K2Mg(CO3)2 (space group R-3m) | r2SCAN meta-GGA | magnitude of the O quadrupole coupling constant 8.17 MHz | highest NQR transition frequency for O 2.18 MHz
Mg14HfAl (space group No. 38) | r2SCAN meta-GGA | magnitude of the Al quadrupole coupling constant 10.2 MHz | highest NQR transition frequency for Al 3.05 MHz
Sr2Pt2Cu (space group No. 71) | r2SCAN meta-GGA | magnitude of the Cu quadrupole coupling constant 30.9 MHz | highest NQR transition frequency for Cu 16.8 MHz
Mg2BiH (space group No. 62) | r2SCAN meta-GGA | magnitude of the H quadrupole coupling constant 0.035 MHz | highest NQR transition frequency for H 0.028 MHz
CuBF4 (space group No. 14) | r2SCAN meta-GGA | magnitude of the B quadrupole coupling constant 0.494 MHz | highest NQR transition frequency for B 0.272 MHz
Pd2CuAg2 (space group No. 15) | r2SCAN meta-GGA | magnitude of the Cu quadrupole coupling constant 6.44 MHz | highest NQR transition frequency for Cu 3.36 MHz | EFG tensor eigenvalue V_zz for Ag -2.14 ×10²¹ V/m² | silver electric field gradient (EFG) asymmetry parameter 0.79
Dy8CoGa3 (space group No. 186) | r2SCAN meta-GGA | magnitude of the Ga quadrupole coupling constant 14.2 MHz | highest NQR transition frequency for Ga 7.66 MHz
ScCo3B2 (space group No. 191) | r2SCAN meta-GGA | magnitude of the Co quadrupole coupling constant 43.9 MHz | highest NQR transition frequency for Co 9.26 MHz | EFG tensor eigenvalue V_zz for B -0.35 ×10²¹ V/m² | boron electric field gradient (EFG) asymmetry parameter 0.10 | magnitude of the B quadrupole coupling constant 0.347 MHz | highest NQR transition frequency for B 0.174 MHz
CaTiN2 (space group Pna21) | r2SCAN meta-GGA | magnitude of the Ti quadrupole coupling constant 16.5 MHz | highest NQR transition frequency for Ti 3.52 MHz
ZrNbAs (space group No. 139) | r2SCAN meta-GGA | magnitude of the Nb quadrupole coupling constant 65.1 MHz | highest NQR transition frequency for Nb 10.8 MHz | EFG tensor eigenvalue V_zz for As 0.44 ×10²¹ V/m² | arsenic electric field gradient (EFG) asymmetry parameter 0.00 | magnitude of the As quadrupole coupling constant 3.33 MHz | highest NQR transition frequency for As 1.67 MHz
orthorhombic antiperovskite Ca3GeO (space group No. 62) | r2SCAN meta-GGA | magnitude of the O quadrupole coupling constant 0.038 MHz | highest NQR transition frequency for O 0.010 MHz
LaMgZr2 (space group No. 99) | r2SCAN meta-GGA | magnitude of the Mg quadrupole coupling constant 3.00 MHz | highest NQR transition frequency for Mg 0.900 MHz